Calculations on SiSSe in P2$_1$/c (uniaxial strain ∥ [001]: +2%) with PET-OMAD-S+D3(BJ) (machine-learned potential) yield a volume of 22.8 Å³/atom.